Ca2Au3 in P-3m1, No. 164 | hybrid DFT (HSE06) | theoretical E_gap: 0.00 eV
Nb3Ru4Mo in P4/mmm, No. 123 | DFT (PBEsol) | electronic DOS in a window of about ±0.2 eV centered on the Fermi energy: 1.331 states/eV per atom